Simulation summary

compound & symmetry & system & theory & mean distance from Sr to its 4 nearest neighbours [Å] \\
\hline
SrCaRh$_2$O$_2$ & Pmmm & 2 + 2 superlattice & r2SCAN & 2.617 \\